DFT results

Bi2SCl4 (space group P21/m, monoclinic), neutral vacancy on the Bi sublattice by r2SCAN+rVV10 => change of the net moment by a vacancy 1 μB
Cu2Mg5Zn10Te16 (space group I-42m, tetragonal), neutral vacancy on the Zn sublattice by r²SCAN => change of the net moment by a vacancy 0.00 μB
La4Pt6O19 (space group I23), neutral O vacancy by r²SCAN => change of the net moment by a vacancy -3.75 μB
Lu7ScHf6N14 (space group R-3, rhombohedral), neutral vacancy on the N sublattice by GGA-PBEsol => change of the net moment by a vacancy 0.00 μB
TiMn2Co4Sb3 (space group I-4m2), neutral Co vacancy by r²SCAN => change of the net moment by a vacancy -2.91 μB
MgAl2HfN4 (space group R-3m), neutral N vacancy by r²SCAN => change of the net moment by a vacancy 0.00 μB
Sr3SnSeS3 (space group Pmn21), neutral Se vacancy by r²SCAN => change of the net moment by a vacancy 0.00 μB
SrLaNiTaO6 (space group Pc, monoclinic), neutral vacancy on the O sublattice by r2SCAN+U => change of the net moment by a vacancy 0.00 μB